DFT results

In-Zn-O in the amorphous phase (In:Zn at. ratio 2:1), O atom (bonded to 3 In and 1 Zn; 3.50 Å from the defect) at interstitial H (charge -1; as H on metal; nearest metals Zn at 1.6 Å, Zn at 2.2 Å, Zn at 2.7 Å, In at 2.8 Å and Zn at 3.0 Å) | HSE06 on r2SCAN geometries (remark: such values missed their lab check; a learned potential made the glass; usually not the lowest form at this charge; includes a lasting rearrangement of the glass; the sign means little, as η is near 1) | C_Q (e²qQ/h) of ¹⁷O -2.68 MHz
SiH3SiHSiH3/IrSi(011) (b < a < c setting, Si-terminated) with 8.9 Cl/nm² preadsorbed, 1.57 nm² of surface per periodic cell | optB88-vdW//rev-vdW-DF2 (remark: the same calculation in rev-vdW-DF2 missed its lab check on clean surfaces; the layer rearranges into a higher form than its reference, and a lower one may exist; an adsorbate has partly split; an adsorbed state may be short-lived) | E_ads − E_ads(clean surface), positive if weaker 1.61 eV